Simulation summary

- interfacial diffusion of Sb at the Rh(111)/α-Al2O3(0001) coincidence interface with Al termination, surface cell ratio 3:1, misorientation 30°, ε1 = -2.2% and ε2 = -2.2% in Al2O3: GGA-PBEsol (remark: the same calculation in r2SCAN missed its lab check; an idealized interface; the cell's two interfaces act on each other across the thin layer) activation energy Q for diffusion parallel to [-101], incl. any defect formation 2.60 eV, activation energy Q for diffusion parallel to [1-21], incl. any defect formation 2.60 eV, change in diffusion activation energy from bulk to boundary (direction of lowest activation energy) -1.10 eV, activation energy in the easiest direction minus the bulk value, plus the segregation energy -2.05 eV
- B diffusion along the Σ9 (114)[1-10] symmetric tilt grain boundary in bcc W: RPBE (remark: the same calculation in r2SCAN missed its lab check) activation energy Q for diffusion parallel to [1-10], incl. any defect formation 2.04 eV, activation energy Q for diffusion parallel to [22-1], incl. any defect formation 4.10 eV, change in diffusion activation energy from bulk to boundary (direction of lowest activation energy) 0.48 eV, activation energy in the easiest direction minus the bulk value, plus the segregation energy -3.40 eV
- diffusion of Mo along the Σ11 (113)[1-10] symmetric tilt GB in fcc Ir: GGA-PBEsol (remark: the same calculation in r2SCAN missed its lab check) activation energy Q for diffusion parallel to [1-10], incl. any defect formation 3.05 eV, activation energy Q for diffusion parallel to [33-2], incl. any defect formation 4.45 eV, change in diffusion activation energy from bulk to boundary (direction of lowest activation energy) -1.92 eV, activation energy in the easiest direction minus the bulk value, plus the segregation energy -1.96 eV
- S diffusion along the coincidence interface of Cu(111) with C-terminated 3C-SiC(-1-1-1), surface cell ratio 13:9, misorientation 13.9°, ε1 = -1.4% and ε2 = -1.4% in SiC: RPBE (remark: the same calculation in r2SCAN missed its lab check; an idealized interface; may depend on the cell's width) activation energy Q for diffusion parallel to [-101], incl. any defect formation 1.62 eV, activation energy Q for diffusion parallel to [1-21], incl. any defect formation 1.62 eV, change in diffusion activation energy from bulk to boundary (direction of lowest activation energy) 0.34 eV, activation energy in the easiest direction minus the bulk value, plus the segregation energy -0.62 eV
- Cl transport along the (10-11)/[1-210] symmetric tilt grain boundary in hexagonal close-packed Ru: r²SCAN (remark: this method missed its lab check) activation energy Q for diffusion parallel to [1-210], incl. any defect formation 2.53 eV, activation energy Q for diffusion parallel to [10-1-2], incl. any defect formation 3.72 eV, change in diffusion activation energy from bulk to boundary (direction of lowest activation energy) -1.48 eV, activation energy in the easiest direction minus the bulk value, plus the segregation energy -2.17 eV
- C diffusion along the coincidence interface of Mo(110) with Si-terminated 3C-SiC(111), matched at 6:5 surface cells, rotated by 19.5°, SiC strained by 2.3% and 0.2%: r²SCAN (remark: this method missed its lab check; an idealized interface) activation energy Q for diffusion parallel to [-111], incl. any defect formation 1.21 eV, activation energy Q for diffusion parallel to [1-12], incl. any defect formation 1.71 eV, change in diffusion activation energy from bulk to boundary (direction of lowest activation energy) -0.11 eV, activation energy in the easiest direction minus the bulk value, plus the segregation energy -1.66 eV
- P diffusion along the coincidence interface of Cu(111) with bcc Ta(110), matched at 14:10 surface cells, rotated by 10.2°, Ta strained by 3.1% and -2.7%: r²SCAN (remark: this method missed its lab check; an idealized interface) activation energy Q for diffusion parallel to [-101], incl. any defect formation 1.38 eV, activation energy Q for diffusion parallel to [1-21], incl. any defect formation 1.38 eV, change in diffusion activation energy from bulk to boundary (direction of lowest activation energy) -0.12 eV, activation energy in the easiest direction minus the bulk value, plus the segregation energy -0.92 eV
- Si self-diffusion along the Σ9 (221)[1-10] symmetric tilt grain boundary in diamond-cubic Si, charge state of the defect: 0: DD-PBE0 (remark: not checked against measurements) activation energy Q for diffusion parallel to [1-10], incl. any defect formation 3.19 eV, activation energy Q for diffusion parallel to [11-4], incl. any defect formation 3.97 eV
- diffusion of N along the Σ11 (113)[1-10] symmetric tilt GB in fcc Ag: GGA-PBEsol (remark: the same calculation in r2SCAN missed its lab check) activation energy Q for diffusion parallel to [1-10], incl. any defect formation 0.79 eV, activation energy Q for diffusion parallel to [33-2], incl. any defect formation 0.94 eV, change in diffusion activation energy from bulk to boundary (direction of lowest activation energy) 0.12 eV, activation energy in the easiest direction minus the bulk value, plus the segregation energy -0.36 eV
- cobalt diffusion along the CSL heterointerface of Cu(111) and N-terminated TaN(0001) in the WC structure, surface cell ratio 4:3, misorientation 30°, ε1 = -0.6% and ε2 = -0.6% in TaN: RPBE (remark: the same calculation in r2SCAN missed its lab check; an idealized interface) activation energy Q for diffusion parallel to [-101], incl. any defect formation 0.92 eV, activation energy Q for diffusion parallel to [1-21], incl. any defect formation 0.92 eV, change in diffusion activation energy from bulk to boundary (direction of lowest activation energy) -0.93 eV, activation energy in the easiest direction minus the bulk value, plus the segregation energy -1.33 eV
- C interface diffusion at the Mo(110) ∥ Ru(0001) CSL interface, coincidence lattice with 15:16 surface cells, θ = 24.7°, ε(Ru) = 3%, 0.9%: RPBE (remark: the same calculation in r2SCAN missed its lab check; an idealized interface) activation energy Q for diffusion parallel to [-111], incl. any defect formation 1.60 eV, activation energy Q for diffusion parallel to [1-12], incl. any defect formation 1.60 eV, change in diffusion activation energy from bulk to boundary (direction of lowest activation energy) 0.36 eV, activation energy in the easiest direction minus the bulk value, plus the segregation energy -0.71 eV
- Cl diffusion along the Σ7 (111) twist grain boundary in fcc Cu: r²SCAN (remark: this method missed its lab check) activation energy Q for diffusion parallel to [3-2-1], incl. any defect formation 1.37 eV, activation energy Q for diffusion parallel to [14-5], incl. any defect formation 1.37 eV, change in diffusion activation energy from bulk to boundary (direction of lowest activation energy) -0.07 eV, activation energy in the easiest direction minus the bulk value, plus the segregation energy -0.67 eV
- Mg diffusion along the coincidence interface of Mo(001) with TiN(001), surface cell ratio 8:9, misorientation 45°, ε1 = -0.7% and ε2 = -0.7% in TiN: RPBE (remark: the same calculation in r2SCAN missed its lab check; an idealized interface) activation energy Q for diffusion parallel to [010], incl. any defect formation 2.05 eV, activation energy Q for diffusion parallel to [-100], incl. any defect formation 2.05 eV, change in diffusion activation energy from bulk to boundary (direction of lowest activation energy) -1.81 eV, activation energy in the easiest direction minus the bulk value, plus the segregation energy -2.55 eV
- N diffusion along the Σ5(210)[001] STGB in fcc Au: RPBE (remark: the same calculation in r2SCAN missed its lab check) activation energy Q for diffusion parallel to [001], incl. any defect formation 0.52 eV
- bulk diffusion of Mn in fcc Rh: GGA-PBEsol (remark: the same calculation in r2SCAN missed its lab check) Arrhenius activation energy for diffusion, including any point-defect formation term 3.91 eV
- grain boundary diffusion of Mg along the Σ3(111)[1-10] symmetric tilt boundary of fcc Al: GGA-PBEsol (remark: the same calculation in r2SCAN missed its lab check) activation energy Q for diffusion parallel to [1-10], incl. any defect formation 1.26 eV, activation energy Q for diffusion parallel to [11-2], incl. any defect formation 1.26 eV, change in diffusion activation energy from bulk to boundary (direction of lowest activation energy) -0.07 eV, activation energy in the easiest direction minus the bulk value, plus the segregation energy -0.10 eV